Task: estimate the B3LYP-D4/C-PCM with no outer waters result for [CrO₂(C₃H₃O₄)(OH)] in aqueous solution (tetrahedral, singlet, ligand bound by 1 carboxyl O, protonated at carboxyl O; ligand, in any protonation state: malonate).
Answer: chromium–carboxyl oxygen bond length 1.793 Å, Cr–O distance (terminal oxo) 1.559 Å and Cr–O(hydroxo) bond length 1.729 Å

Task: estimate the binary-encounter-Bethe (BEB) theory on G0W0 levels//ωB97X-D3(BJ) result for gaseous SeH(OEt) (name: ethoxohydridoselenium) (remark: not checked against measurements).
Answer: 70 eV total electron ionisation (EI) cross-section 12.2 Å², 100 eV total electron ionisation (EI) cross-section 11.8 Å², 200 eV total electron ionisation (EI) cross-section 9.28 Å², 500 eV total electron ionisation (EI) cross-section 5.41 Å² and 1000 eV total electron ionisation (EI) cross-section 3.27 Å²

Q: What does LAK on r²SCAN geometries give for an O atom (bonded to 3 Ga; 3.92 Å from the defect) at an O vacancy holding two H (charge 0; as two H on metals; the missing O was bonded to 3 Ga; nearest metals Ga at 1.9 Å, Ga at 2.1 Å, Ga at 2.6 Å, Ga at 3.0 Å and Ga at 3.4 Å) in amorphous gallium zinc oxide with an atomic Ga:Zn ratio of 5:1 (remark: such values missed their lab check; a learned potential made the glass)?
A: The NQCC C_Q for ¹⁷O is 5.20 MHz.

Q: What does optB88-vdW//rev-vdW-DF2 give for the reaction CoCp(CO)2* → Co(CO)2* + (Cp)* on Si-terminated CoSi2(111) precovered with 6.1 I per nm² (1.49 nm² cell) (remark: the same calculation in rev-vdW-DF2 missed its lab check on clean surfaces' barriers; the layer rearranges into a higher form than its reference, and a lower one may exist; the search may have missed a lower arrangement of the layer; a lower path may have been missed; only an estimate, as no saddle converged; DFT didn't follow the whole path)?
A: The reaction barrier measured from the adsorbed reactant is 2.37 eV and the transition-state energy relative to the gas-phase reactant is 1.69 eV.